{"formula": "alpha-arsenic(III) telluride", "sg": "C2/m, no. 12", "case": "silicon in an interstitial position (Si_i)", "xc": "DFT-HSE06", "remark": "the guest may have taken a host atom's site", "r_min(Si–As), charge state q = 0 [angstrom]": 2.38}
{"formula": "CuAu-ordered GaAlAs2", "sg": "P-4m2, no. 115", "case": "silicon atom occupying a gallium lattice site (SiGa), an ordered alloy", "xc": "DD-RSH-CAM", "r_min(Si–As), charge state q = +1 [angstrom]": 2.38, "off-center displacement of Si (charge state +1) [angstrom]": 0.01}
{"formula": "cubic boron monoarsenide", "case": "silicon atom occupying a boron lattice site (SiB)", "xc": "DFT-HSE06", "r_min(Si–As), charge state q = +1 [angstrom]": 2.26, "off-center displacement of Si (charge state +1) [angstrom]": 0.02}
{"formula": "cubic aluminium arsenide", "case": "silicon atom occupying an aluminum lattice site (SiAl)", "xc": "DFT-r2SCAN", "remark": "this charge state isn't settled", "r_min(Si–As), charge state q = 0 [angstrom]": 2.44, "off-center displacement of Si (charge state 0) [angstrom]": 0.11}